Calculated properties

ordered Ge0.5Si0.5C [P3m1] ((0001) plane strained biaxially by +2%) was studied in HSE, where its calculated bandgap equals 2.7 eV.
hübnerite (WMnO4) (AFM, alternating (001) planes) was studied in PBE+U, where its magnetic moment per atom equals 0.0 Bohr magnetons per atom.
Within GGA-PBE, WTaN2 [Pmm2] (+3% (010) biaxial strain, out-of-plane dimension fixed) is found to have a N(E) within ~0.2 eV of E_F of 0.447 states/eV per atom, an average Fermi velocity of 4.638 10⁵ m/s, a strain energy per atom of 48.54 meV per atom and a mean in-plane stress σ_∥ (positive = tensile) of 22.85 GPa.
Within GGA-PBE, Zn2CdSe3 [P3m1] (P3m1 ordering, 17% unlike pairs) is found to have an energy difference ΔE with respect to the P3m1 arrangement having 33% dissimilar-atom pairs of -0.188 meV per atom.
Ti2NbHfSi4 [Pmmm] was studied in r²SCAN+rVV10, where its N(E) within ~0.2 eV of E_F equals 0.508 states/eV per atom.
Within GGA-PBE, WNb [I41/amd] is found to have a N(E) within ~0.4 eV of E_F of 0.697 states/eV per atom and a configurational energy (Cmmm ordering taken as zero) of 0.487 meV per atom.
Sn4Mn3BaO12 [Im-3] was studied in PBE+U, where its magnetic moment per atom equals 0.2 Bohr magnetons per atom.
YGe2NbO8 [I-4] was studied in SevenNet-l3i5 (machine-learned potential), where its elastic tensor component C44 equals 44.15 GPa, its isotropic Poisson ratio (VRH) equals 0.345, its v_L (polycrystal) equals 6.912 km/s, its polycrystalline shear wave velocity equals 3.363 km/s and its elastic-constant Debye temperature T_D equals 505.8 K.